DFT results

* Ag1 Ga6 Sn1 (P4/mmm): PBEsol density of states within about 0.2 eV of the Fermi level 0.391 states/eV per atom
* Ga1 S1 Te1 Tl1 (P3m1), (0001) in-plane biaxial strain of +3%, no out-of-plane cell relaxation: LDA density of states within about 0.2 eV of the Fermi level 0.085 states/eV per atom
* Ag1 Cu5 Mo2 Ti2 (P4mm): r²SCAN+rVV10 density of states within about 0.2 eV of the Fermi level 0.432 states/eV per atom, spin polarisation near the Fermi level 3.96 %, largest spin moment on one atom 0.333 μB
* Pt1 Se6 Ti2 (C2/m), pressurized to 6 GPa: r²SCAN-L density of states within about 0.2 eV of the Fermi level 0.159 states/eV per atom
* Cu5 Ni1 Pt4 (P4/mmm), in the Pt4AuCu5 lattice: vdW-DF-C09 density of states within about 0.2 eV of the Fermi level 1.045 states/eV per atom, spin polarisation near the Fermi level -22.63 %, largest spin moment on one atom 0.358 μB
* Mn1 S3 Sn1 (P2_1/m): mBEEF density of states within about 0.2 eV of the Fermi level 0.233 states/eV per atom, spin polarisation near the Fermi level 69.72 %, largest spin moment on one atom 3.219 μB
* Ag7Ge (Fm-3m), +1% biaxial strain in the (001) plane, other dimensions held: PBEsol density of states within about 0.2 eV of the Fermi level 0.277 states/eV per atom, energy relative to the unstrained cell 2.204 meV/atom, mean in-plane stress, positive in tension 2.210 GPa
* PbHgSe2 (Amm2), at 2 GPa: vdW-DF3-opt2 density of states within about 0.2 eV of the Fermi level 0.343 states/eV per atom, mean Fermi velocity 4.221 10⁵ m/s
* C3 Mn4 O1 (R-3m): PBEsol density of states within about 0.2 eV of the Fermi level 0.510 states/eV per atom, spin polarisation near the Fermi level -31.61 %, largest spin moment on one atom 2.228 μB
* Co1 Pt1 W2 (Pmmm): WC density of states within about 0.2 eV of the Fermi level 0.713 states/eV per atom, mean Fermi velocity 3.237 10⁵ m/s, spin polarisation near the Fermi level 25.10 %, largest spin moment on one atom 0.444 μB
* SnSe (P63/mmc), on the lattice of SnS: LDA density of states within about 0.2 eV of the Fermi level 0.268 states/eV per atom, mean Fermi velocity 7.843 10⁵ m/s
* Al2 Ga1 Hf2 W1 (C2/m), [001]–[010] shear strain: +4.5%: r²SCAN density of states within about 0.2 eV of the Fermi level 0.552 states/eV per atom, energy relative to the unstrained cell 10.06 meV/atom, shear stress 4.148 GPa